Simulation summary

YNb2O6 (yttrium niobium oxide) (C2/m), (010) surface, film thickness 3.8 Å
functional: HSE06
remark: doubtful: it includes the strain energy of another functional's geometry
surface energy per unit area: 0.72 J/m^2

Zr-Ir-Fe-Co compound Zr2Ir2FeCo (C2/m)
functional: mBEEF
magnetic moment: 0.67 Bohr magnetons per atom